PtSeTe in P3m1 was studied in GGA-PBEsol, where its lattice parameter a equals 3.915 Å and its cell parameter along the c axis equals 4.933 Å.

Within GGA-PBEsol, In3AlO6 in R3 is found to have a lattice parameter a of 5.337 Å and a cell parameter along the c axis of 14.07 Å.